Task: estimate the r²SCAN result for the 119Sn Mössbauer spectrum of Au4In2AlSn3 (P3m1).
Answer: mean isomer shift against CaSnO3 or SnO2 2.38 mm/s

Q: What does r²SCAN give for the 119Sn Mössbauer spectrum of KPtSn3 (I4mm)?
A: The mean isomer shift against CaSnO3 or SnO2 is 2.27 mm/s.

Q: What does r²SCAN give for the 119Sn Mössbauer parameters of Cu10Mn2Fe3Sn5S20 (I222)?
A: The mean isomer shift against CaSnO3 or SnO2 is 1.73 mm/s.

Task: estimate the r2SCAN+rVV10 result for the 119Sn Mössbauer parameters of SrCa2Sn3Te6 (C2/m).
Answer: mean isomer shift against CaSnO3 or SnO2 3.81 mm/s

Q: What does r²SCAN give for the 119Sn Mössbauer spectrum of Ba2Pd3AuSn4 (P-4m2)?
A: The mean isomer shift against CaSnO3 or SnO2 is 1.97 mm/s.

Q: What does r²SCAN give for the 119Sn Mössbauer spectrum of Sr3Ag2Sn3 (Cmcm)?
A: The mean isomer shift against CaSnO3 or SnO2 is 1.98 mm/s.

Q: What does r²SCAN give for the 119Sn Mössbauer parameters of Ba2Pt3InSn4 (P-4m2)?
A: The mean isomer shift against CaSnO3 or SnO2 is 1.86 mm/s.

Q: What does r²SCAN give for the 119Sn Mössbauer parameters of ordered LaAu2Sn1.5Ge0.5 (P-4m2)?
A: The mean isomer shift against CaSnO3 or SnO2 is 1.80 mm/s.

Q: What does r²SCAN give for the 119Sn Mössbauer spectrum of Y20Sn12C (P2/m)?
A: The mean isomer shift against CaSnO3 or SnO2 is 1.80 mm/s.

Q: What does r²SCAN give for the 119Sn Mössbauer parameters of Ba2AlSn2F11 (P32)?
A: The mean isomer shift against CaSnO3 or SnO2 is 3.53 mm/s.

Q: What does r²SCAN give for the 119Sn Mössbauer parameters of Ba2Pd3Sn5 (Ibam)?
A: The mean isomer shift against CaSnO3 or SnO2 is 2.07 mm/s.

Task: estimate the r²SCAN result for the 119Sn Mössbauer spectrum of V12Sn3P (Pmmm).
Answer: mean isomer shift against CaSnO3 or SnO2 1.44 mm/s

Task: estimate the r²SCAN result for the 119Sn Mössbauer parameters of Ca3PdSn3 (C2/m).
Answer: mean isomer shift against CaSnO3 or SnO2 1.94 mm/s

Task: estimate the r²SCAN result for the 119Sn Mössbauer parameters of Ni5In3Sn2 (Cmcm).
Answer: mean isomer shift against CaSnO3 or SnO2 1.58 mm/s

Q: What does r2SCAN+rVV10 give for the 119Sn Mössbauer parameters of MnSn3Se4 (Cmmm)?
A: The mean isomer shift against CaSnO3 or SnO2 is 3.73 mm/s.

Q: What does r2SCAN+rVV10 give for the 119Sn Mössbauer parameters of Ca2Sn2Se5 (Cmc21)?
A: The mean isomer shift against CaSnO3 or SnO2 is 2.67 mm/s.

Q: What does r2SCAN+rVV10 give for the 119Sn Mössbauer parameters of Sn2OF2 (P21/m)?
A: The mean isomer shift against CaSnO3 or SnO2 is 3.09 mm/s.

Q: What does r²SCAN give for the 119Sn Mössbauer parameters of Sr2Zn4Sn3Bi (P-4m2)?
A: The mean isomer shift against CaSnO3 or SnO2 is 1.97 mm/s.

Task: estimate the r²SCAN result for the 119Sn Mössbauer parameters of La3Rh2Sn4 (C2/m).
Answer: mean isomer shift against CaSnO3 or SnO2 1.93 mm/s

Q: What does r²SCAN give for the 119Sn Mössbauer parameters of Ba3AuSn3 (C2/m)?
A: The mean isomer shift against CaSnO3 or SnO2 is 2.03 mm/s.

Task: estimate the r2SCAN+rVV10 result for the 119Sn Mössbauer parameters of Sn3P4 (R-3m).
Answer: mean isomer shift against CaSnO3 or SnO2 2.28 mm/s

Q: What does r²SCAN give for the 119Sn Mössbauer spectrum of La2Ir3AgSn4 (P-4m2)?
A: The mean isomer shift against CaSnO3 or SnO2 is 1.59 mm/s.

Task: estimate the r²SCAN result for the 119Sn Mössbauer spectrum of Zr3Cu4Sn6 (I4/mmm).
Answer: mean isomer shift against CaSnO3 or SnO2 1.76 mm/s

Task: estimate the r2SCAN+rVV10 result for the 119Sn Mössbauer parameters of MgSn4As5 (P3m1).
Answer: mean isomer shift against CaSnO3 or SnO2 2.28 mm/s

Task: estimate the r²SCAN result for the 119Sn Mössbauer parameters of Sr2MgCu3Sn4 (P-4m2).
Answer: mean isomer shift against CaSnO3 or SnO2 1.96 mm/s

Q: What does r²SCAN give for the 119Sn Mössbauer spectrum of Mg6Ni2Sn (Immm)?
A: The mean isomer shift against CaSnO3 or SnO2 is 1.96 mm/s.

Task: estimate the r²SCAN result for the 119Sn Mössbauer parameters of LaPdAuSn2 (P21/m).
Answer: mean isomer shift against CaSnO3 or SnO2 1.78 mm/s

Task: estimate the r²SCAN result for the 119Sn Mössbauer spectrum of Y3NiSn7 (Amm2).
Answer: mean isomer shift against CaSnO3 or SnO2 2.16 mm/s

Task: estimate the r²SCAN result for the 119Sn Mössbauer parameters of Ca4FeSn8 (Pmm2).
Answer: mean isomer shift against CaSnO3 or SnO2 2.29 mm/s

Q: What does r2SCAN+rVV10 give for the 119Sn Mössbauer parameters of AlSn4S6 (Cc)?
A: The mean isomer shift against CaSnO3 or SnO2 is 3.19 mm/s.

Task: estimate the r²SCAN result for the 119Sn Mössbauer spectrum of Nb12GaSn3 (Pmmm).
Answer: mean isomer shift against CaSnO3 or SnO2 1.40 mm/s

Task: estimate the r²SCAN result for the 119Sn Mössbauer spectrum of Ba2GaSn3 (Cm).
Answer: mean isomer shift against CaSnO3 or SnO2 2.09 mm/s